DFT results

clean W(110) surface, reaction HfCp(NMe2)3 → C11H22HfN3* + H* (by C-H scission; HfCp(NMe2)3 = (cyclopentadienyl)tris(dimethylamido)hafnium) at a full inhibitor layer of butanethiol (bound by BuSH → C4H9S* + ½ H2; 6.1 per nm²), 1.48 nm² cell, gas at 10 Pa by transition-state theory on rev-vdW-DF2//r2SCAN+rVV10 (remark: not checked against measurements; from a constrained structure, not a true saddle; with estimated vibrations) → kB T² d ln k/dT for the reaction from the adsorbed state at 250 °C 8.78 eV, log k (base 10, k in s⁻¹) for the surface reaction from the adsorbed state at 250 °C -76.4, log10 of the probability of reaction per gas-surface collision at 250 °C -92.0
clean Cu(111) surface, reaction Ru(EtCp)(dmpd) → C14H19Ru* + H* (by C-H scission; Ru(EtCp)(dmpd) = (2,4-dimethylpentadienyl)(ethylcyclopentadienyl)ruthenium) at a full inhibitor layer of 3-hexyne (bound by hexyne → C6H9* + ½ H2; 2.7 per nm²), 1.48 nm² cell by optB88-vdW//r2SCAN+rVV10 (remark: not checked against measurements; an unconfirmed saddle; the inhibitors move aside, over an unknown barrier) → apparent activation energy relative to the separated reactants 1.11 eV, activation barrier from the adsorbed state 1.94 eV, ETS(inhibited) − ETS(uninhibited), each at its best site 0.92 eV
amorphous HfO₂ surface with 6.7 OH per nm², after ligand-exchange chemisorption O-H* + Ru(dmpd)2 → O-Ru(dmpd)* + Hdmpd, reaction Ru(dmpd)* + H2 → RuH* + Hdmpd, 1.19 nm² cell by rev-vdW-DF2//r2SCAN+rVV10 (remark: not checked against measurements; one patch of a glass that a learned potential made; the precursor's own reaction is doubtful; the reference surface relaxed to a lower form) → apparent activation energy relative to the separated reactants 0.00 eV, reaction energy before product desorption, relative to the separated reactants -0.15 eV
a-SiO₂ with a surface OH coverage of 4.1 per nm², bis(1-dimethylamino-2-propoxo)copper adsorbed on a full inhibitor layer of (dimethylamino)trimethylsilane (bound by SiMe3(NMe2) + H* → SiC3H9* + C2H7N; 2.8 per nm²), less one molecule per cell,, 1.45 nm² cell by r2SCAN+rVV10 (remark: not checked against measurements; one patch of a glass that a learned potential made; the slab has a lower form) → energy change on adsorption of the intact molecule (negative if bound) -1.11 eV
clean (100) surface of TiN, reaction Mo(CO)6 → Mo(CO)5* + CO* at a full inhibitor layer of benzenethiol (bound by PhSH → C6H5S* + ½ H2; 2.8 per nm²), less one molecule per cell,, 1.78 nm² cell, gas at 10 Pa by transition-state theory on r2SCAN+rVV10 (remark: not checked against measurements; its electronic state is in doubt; the inhibitors move aside, over an unknown barrier; the product can fall back, so it assumes a further step that takes 1 s; with estimated vibrations) → log10 of the net rate per site in s⁻¹ at 150 °C, for this reaction in the absence of competing ones -4.3, log10 of the net rate per site in s⁻¹ at 250 °C, for this reaction in the absence of competing ones -6.5, log10 of the net rate per site in s⁻¹ at 350 °C, for this reaction in the absence of competing ones -8.0
clean Ru(0001) surface, reaction Hf(MeCp)2Me2 → HfC7H10* + C6H7* + CH3* (in which further bonds part too; Hf(MeCp)2Me2 = dimethylbis(methylcyclopentadienyl)hafnium), 1.57 nm² cell by r2SCAN+rVV10 (remark: not checked against measurements; other bonds change too) → energy of the adsorbed products relative to the separated reactants, with surface annealing -4.41 eV